Computed values

Within harmonic transition-state theory on rev-vdW-DF2, the reaction Rh(C2H4)(acac)* → Rh(acac)* + C2H4* on Rh(211) (acac: acetylacetonate) (remark: this method missed its lab check on barriers) is found to have a log10 of the forward rate constant in s⁻¹ at 200 °C of 9.0, a log10 of the forward rate constant in s⁻¹ at 300 °C of 9.5, a log10 of the forward rate constant in s⁻¹ at 400 °C of 9.9 and a log10 of the reverse rate constant in s⁻¹ at 300 °C, per site at unit coverages of 5.8.
Within harmonic transition-state theory on rev-vdW-DF2, the reaction Ru(PhEt)(chd)* + O* → Ru(cyclo[C(CH2CH2)CHCHCHCHCH])(chd)* + OH* on Ru(10-15) (PhEt: ethylbenzene, chd: 1,3-cyclohexadiene) (remark: this method missed its lab check on barriers; a bond is so stretched that an adsorbate may be little more than its pieces; the barrier may be far too high, as the path may not begin at the reactant's lowest pose) is found to have a common logarithm of the rate constant of the forward reaction in s⁻¹ per site, at 200 °C and unit coverages of -5.8, a common logarithm of the rate constant of the forward reaction in s⁻¹ per site, at 300 °C and unit coverages of -2.7, a common logarithm of the rate constant of the forward reaction in s⁻¹ per site, at 400 °C and unit coverages of -0.6 and a log10 of the reverse rate constant in s⁻¹ at 300 °C, per site at unit coverages of 0.7.
Within harmonic transition-state theory on rev-vdW-DF2, the reaction CHCCCH* → CHCCC* + H* on Mo(321) (remark: this method missed its lab check on barriers) is found to have a log10 of the forward rate constant in s⁻¹ at 200 °C of 8.0, a log10 of the forward rate constant in s⁻¹ at 300 °C of 8.9, a log10 of the forward rate constant in s⁻¹ at 400 °C of 9.5, a log10 of the reverse rate constant in s⁻¹ at 300 °C, per site at unit coverages of 4.6 and a log10 of the reaction probability per gas-surface collision at 300 °C of 0.0.
the reaction CH3NC(CH3)NC* + O* → CH2NC(CH3)NC* + OH* on the Ir(111) surface was studied in harmonic transition-state theory on rev-vdW-DF2 (remark: this method missed its lab check on barriers), where its common logarithm of the rate constant of the forward reaction in s⁻¹ per site, at 200 °C and unit coverages equals 1.4, its common logarithm of the rate constant of the forward reaction in s⁻¹ per site, at 300 °C and unit coverages equals 3.4, its common logarithm of the rate constant of the forward reaction in s⁻¹ per site, at 400 °C and unit coverages equals 4.8 and its log10 of the reverse rate constant in s⁻¹ at 300 °C, per site at unit coverages equals 2.1.
H loss from CH3CHCH2* to give CH3CHCH* and H* on the Si-terminated (10-11) facet of hexagonal-phase MoSi2 was studied in harmonic transition-state theory on r2SCAN+rVV10//rev-vdW-DF2 (remark: the same calculation in rev-vdW-DF2 missed its lab check on barriers), where its log10 of the forward rate constant in s⁻¹ at 200 °C equals 5.5, its log10 of the forward rate constant in s⁻¹ at 300 °C equals 6.7, its log10 of the forward rate constant in s⁻¹ at 400 °C equals 7.6, its log10 of the reverse rate constant in s⁻¹ at 300 °C, per site at unit coverages equals 6.5 and its log10 of the reaction probability per gas-surface collision at 300 °C equals 0.0.
Within harmonic transition-state theory on optB88-vdW//rev-vdW-DF2, the reaction Al(N(CH3)2)Cl* → Al(N(CH3)2)* + Cl* on Al/Co-terminated CoAl(110) (remark: the same calculation in rev-vdW-DF2 missed its lab check on barriers) is found to have a log10 of the forward rate constant in s⁻¹ at 200 °C of 7.3, a log10 of the forward rate constant in s⁻¹ at 300 °C of 8.4, a log10 of the forward rate constant in s⁻¹ at 400 °C of 9.1 and a log10 of the reverse rate constant in s⁻¹ at 300 °C, per site at unit coverages of 9.0.
Within harmonic transition-state theory on RPBE//rev-vdW-DF2, the reaction of adsorbed RuCl4 with adsorbed Al to form adsorbed RuCl3 and adsorbed AlCl on the Al-terminated (100) facet of RuAl (remark: the saddle is only one stage's, and another may be higher; DFT didn't follow the whole path) is found to have a common logarithm of the rate constant of the forward reaction in s⁻¹ per site, at 200 °C and unit coverages of 6.2, a common logarithm of the rate constant of the forward reaction in s⁻¹ per site, at 300 °C and unit coverages of 7.3 and a common logarithm of the rate constant of the forward reaction in s⁻¹ per site, at 400 °C and unit coverages of 8.1.
Within harmonic transition-state theory on r2SCAN+rVV10//rev-vdW-DF2, the reaction CH2CCH* → CHCCH* + H* on Si-terminated PtSi(011) (axes b < a < c) (remark: the same calculation in rev-vdW-DF2 missed its lab check on barriers) is found to have a log10 of the forward rate constant in s⁻¹ at 200 °C of 3.5, a log10 of the forward rate constant in s⁻¹ at 300 °C of 5.2, a log10 of the forward rate constant in s⁻¹ at 400 °C of 6.4 and a log10 of the reverse rate constant in s⁻¹ at 300 °C, per site at unit coverages of -1.1.
Within harmonic transition-state theory on RPBE//rev-vdW-DF2, the reaction CH3CNHCH2* → CH3CNCH2* + H* on Ni/Si-terminated NiSi(111) is found to have a log10 of the forward rate constant in s⁻¹ at 200 °C of -0.4, a log10 of the forward rate constant in s⁻¹ at 300 °C of 1.7, a log10 of the forward rate constant in s⁻¹ at 400 °C of 3.3 and a log10 of the reverse rate constant in s⁻¹ at 300 °C, per site at unit coverages of 0.0.
Within harmonic transition-state theory on optB88-vdW//rev-vdW-DF2, the reaction SiI3N(C(CH3)(NCH(CH3)2))(CH(CH3)2)* → SiI2N(C(CH3)(NCH(CH3)2))(CH(CH3)2)* + I* on Ni-terminated δ-Ni2Si(100) (axes b < a < c) (remark: the same calculation in rev-vdW-DF2 missed its lab check on barriers; a lower, chelated state may have been missed; further bonds break past the saddle) is found to have a log10 of the forward rate constant in s⁻¹ at 200 °C of 11.7, a log10 of the forward rate constant in s⁻¹ at 300 °C of 11.9 and a log10 of the forward rate constant in s⁻¹ at 400 °C of 12.0.
the reaction Ti(CH3NCH2)(N(CH3)2)3* → Ti(N(CH3)2)3* + CH3NCH2* on Si-terminated C54-TiSi2(111) was studied in harmonic transition-state theory on optB88-vdW//rev-vdW-DF2 (remark: the same calculation in rev-vdW-DF2 missed its lab check on barriers; the surface itself rearranges), where its log10 of the forward rate constant in s⁻¹ at 200 °C equals 2.2, its log10 of the forward rate constant in s⁻¹ at 300 °C equals 4.1, its log10 of the forward rate constant in s⁻¹ at 400 °C equals 5.4 and its log10 of the reverse rate constant in s⁻¹ at 300 °C, per site at unit coverages equals 0.4.
Within harmonic transition-state theory on optB88-vdW//rev-vdW-DF2, the reaction Cu(Me-amd)* + H* → Cu* + HMe-amd* on Al-terminated θ-CuAl2(001) (HMe-amd: N,N'-dimethylacetamidine, Me-amd: N,N'-dimethylacetamidinate) (remark: the same calculation in rev-vdW-DF2 missed its lab check on barriers; the surface itself rearranges; only an estimate, as no saddle converged) is found to have a common logarithm of the rate constant of the forward reaction in s⁻¹ per site, at 200 °C and unit coverages of -0.6, a common logarithm of the rate constant of the forward reaction in s⁻¹ per site, at 300 °C and unit coverages of 1.6, a common logarithm of the rate constant of the forward reaction in s⁻¹ per site, at 400 °C and unit coverages of 3.2 and a log10 of the reverse rate constant in s⁻¹ at 300 °C, per site at unit coverages of 3.4.
the reaction Cu(dmap)* → Cu* + dmap* on Cu(111) (dmap: 1-dimethylamino-2-propoxide) was studied in harmonic transition-state theory on rev-vdW-DF2 (remark: this method missed its lab check on barriers), where its log10 of the forward rate constant in s⁻¹ at 200 °C equals 7.0, its log10 of the forward rate constant in s⁻¹ at 300 °C equals 8.0, its log10 of the forward rate constant in s⁻¹ at 400 °C equals 8.8 and its log10 of the reverse rate constant in s⁻¹ at 300 °C, per site at unit coverages equals 10.6.
Within harmonic transition-state theory on rev-vdW-DF2, scission of surface-bound CNC(CH3)(O)NC into surface-bound CH3C(O)NC and CN on Ni(111) (remark: this method missed its lab check on barriers) is found to have a log10 of the forward rate constant in s⁻¹ at 200 °C of 12.8, a log10 of the forward rate constant in s⁻¹ at 300 °C of 12.9, a log10 of the forward rate constant in s⁻¹ at 400 °C of 12.9 and a log10 of the reverse rate constant in s⁻¹ at 300 °C, per site at unit coverages of 5.2.